Computed values

When RbNaS (space group P4/nmm, tetragonal) (+1% uniaxial strain along [001]) is calculated with GGA-PBEsol, the E(ε) − E(0) is 0.154 meV per atom and the uniaxial normal stress (compression negative) is 0.243 GPa.